According to PET-OMAD-S (machine-learned potential), Mg2Pt4AlGa3 (C2/c) has a shear modulus (Hill average) of 33.30 GPa, a Young's modulus (Hill average) of 91.63 GPa, a highest zone-centre vibration of the computed cell of 336.9 cm⁻¹, an energy relative to the Fmm2 order of 0.193 meV/atom, a Poisson's ratio (Hill average) of 0.376 and a longitudinal speed of sound in a polycrystal of 3.960 km/s.
According to PET-OMat-S (machine-learned potential), TiNi2Ga (P4/mmm) has a shear modulus (Hill average) of 36.94 GPa, a Young's modulus (Hill average) of 102.4 GPa, an elastic constant C11 of 169.1 GPa, an elastic constant C12 of 148.3 GPa, an elastic constant C13 of 131.5 GPa and an elastic constant C33 of 192.1 GPa.
According to MACE-MPA-0 (machine-learned potential), Ag2AuCu5 (Immm) has a shear modulus (Hill average) of 37.60 GPa, a Young's modulus (Hill average) of 101.9 GPa, a highest zone-centre vibration of the computed cell of 198.1 cm⁻¹, an energy relative to the Cmmm order of -7.595 meV/atom, a Poisson's ratio (Hill average) of 0.355 and a longitudinal speed of sound in a polycrystal of 3.982 km/s.
According to PET-OMAD-S (machine-learned potential), Cu2SiSe3 (Cmc21) has a shear modulus (Hill average) of 29.26 GPa, a Young's modulus (Hill average) of 77.19 GPa, a Poisson's ratio (Hill average) of 0.319, a longitudinal speed of sound in a polycrystal of 4.535 km/s, a transverse speed of sound in a polycrystal of 2.338 km/s and an elastic Debye temperature of 285.8 K.
At the MACE-MPA-0 (machine-learned potential) level, MgMo5Te8 (F-43m) shows a shear modulus (Hill average) of 13.27 GPa, a Young's modulus (Hill average) of 37.66 GPa, an elastic constant C11 of 106.0 GPa, an elastic constant C12 of 63.30 GPa, an elastic constant C44 of 9.56 GPa and a Poisson's ratio (Hill average) of 0.419.
According to PET-OMat-S (machine-learned potential), Fe13Ni (Amm2) has a shear modulus (Hill average) of 113.1 GPa, a Young's modulus (Hill average) of 271.8 GPa, a Poisson's ratio (Hill average) of 0.201, a longitudinal speed of sound in a polycrystal of 5.797 km/s, a transverse speed of sound in a polycrystal of 3.545 km/s and an elastic Debye temperature of 534.9 K.
According to PET-OMat-S (machine-learned potential), tantalum digermanide (TaGe2) (I4/mmm) has a shear modulus (Hill average) of 91.22 GPa, a Young's modulus (Hill average) of 224.4 GPa, an energy relative to the P6222 structure of 60.11 meV/atom, a Poisson's ratio (Hill average) of 0.230, a longitudinal speed of sound in a polycrystal of 4.878 km/s and a transverse speed of sound in a polycrystal of 2.889 km/s.
According to MACE-MPA-0 (machine-learned potential), zinc metasilicate (ZnSiO3) (R-3c) has a shear modulus (Hill average) of 130.2 GPa, a Young's modulus (Hill average) of 328.7 GPa, an elastic constant C11 of 451.7 GPa, an elastic constant C12 of 185.3 GPa, an elastic constant C13 of 96.96 GPa and an elastic constant C33 of 419.4 GPa.